Calculated properties

MACE-MPA-0+D3(BJ) (machine-learned potential) predicts that Ga2TeSe (space group R3m) (at 3 GPa) has a lowest optical phonon at the zone centre (negative if imaginary) of 53.12 cm⁻¹.